LDA predicts that trigonal TiSi₇C₈ [P3m1] (-1.5% biaxial strain in the (0001) plane) has a strain perpendicular to the (0001) plane of 0.453 %.